formula	space group	system	functional	remark	result
TaSnSSe3	Pm	sheet, 1 layer	rVV10	doubtful	work function 5.4 eV
Cu₂V	#191	(10-10)-oriented surface, film thickness 7.2 Å	optB86b-vdW	-	density of states within about 0.2 eV of the Fermi level 1.006 states/eV per atom
AgGeSeS2	C2/m	sheet, 1 layer	r2SCAN meta-GGA	-	work function 5.7 eV
KInS	Cmcm	(001) surface, 9.0 Å film	r2SCAN meta-GGA	-	ionization energy 3.9 eV
Hg₂Cd₂SSe₃	#6	neutral vacancy on the Cd sublattice (VCd) (next to 1 S and 3 Se), 32-atom simulation cell, with respect to the elemental phases	DFT (PBEsol)	-	formation energy 3.0 eV
GaNi₄Zr	#216	neutral vacancy on the Ga sublattice (VGa), 24-atom simulation cell, with respect to the elemental phases	DFT-LDA	doubtful: it includes the strain energy of another functional's geometry	formation energy 2.3 eV
Mo₆Nb₅Ta	#71	(0 0 1)-oriented surface, film thickness 13.5 Å	r2SCAN meta-GGA	-	density of states within about 0.2 eV of the Fermi level 0.839 states/eV per atom
ZnAgRbSe₂	#12	substitutional Mg impurity at the Zn site (MgZn), 1 out of 6	r2SCAN meta-GGA	-	lattice constant a 6.069 Å; lattice constant b 14.07 Å; lattice constant c 6.590 Å; mean distance from the doped site to its 4 nearest neighbours 2.582 Å; change in volume per atom 0.441 %
PdK₂F₃Br	#38	(0 1 0)-oriented surface, film thickness 14.8 Å	DFT (PBEsol)	-	electron affinity 3.7 eV
Ta₅Te₂	#139	-	r2SCAN+D3(BJ)	-	volume 21 Å³ per atom
Mg₃Se₂Te	#9	substitutional As impurity at the Se site (AsSe) (site 1 of 2), 1 out of 16	r2SCAN meta-GGA	-	calculated widest gap near the Fermi level 2.074 eV; calculated gap between filled and empty levels 0.508 eV
Sr₂Zn₂GeSn	#187	substitutional Al impurity at the Ge site (AlGe), 1 out of 4	r2SCAN meta-GGA	-	substitution energy 1.0 eV
AuTlI₆	#12	(1 1 0)-oriented surface, film thickness 12.9 Å	optB88-vdW	doubtful: it includes the strain energy of another functional's geometry	surface energy 0.2 J/m²
ZrSnCl₆	#148	neutral vacancy on the Sn sublattice (VSn), simulation box of 32 atoms	TPSSh	-	calculated gap between filled and empty levels 1.423 eV
LiCNS	#62	neutral vacancy on the Li sublattice (VLi), 32-atom simulation cell, with respect to the elemental phases	DFT (PBEsol)	-	formation energy 3.6 eV
GaBAs₂	#156	substitutional Zn impurity at the Ga site (ZnGa), 1 out of 9	r2SCAN+D4	doubtful: it includes the strain energy of another functional's geometry	substitution energy 0.1 eV
Ag₄Mg₇Ca₃	#12	substitutional In impurity at the Mg site (InMg) (site 2 of 4), 1 out of 21	r2SCAN meta-GGA	-	density of states within about 0.4 eV of the Fermi level 0.491 states/eV per atom
CrAlZr₆O₂	#38	-	r2SCAN meta-GGA	-	bulk modulus 146 GPa
Ga₅Rh₂	#2	neutral vacancy on the Rh sublattice (VRh), simulation box of 28 atoms	HISS	-	density of states within about 0.4 eV of the Fermi level 0.197 states/eV per atom
Ga₂InNi₂	#164	-	DFT (PBEsol)	-	density of states within about 0.2 eV of the Fermi level 0.322 states/eV per atom
SnGe₃Si₂N₈	#12	neutral vacancy on the Ge sublattice (VGe) (4-fold site), 28-atom simulation cell, with respect to the elemental phases	r2SCAN meta-GGA	-	formation energy 7.6 eV
CoGdBC	#9	-	HSE06 hybrid DFT	-	magnetic moment 2.0 μB per atom
MnZrGe	#139	-	DFT (PBEsol)	-	calculated band gap 0.0 eV
ThAsS	#129	(1 0 1)-oriented surface, film thickness 7.2 Å	r2SCAN+D4	-	density of states within about 0.2 eV of the Fermi level 0.426 states/eV per atom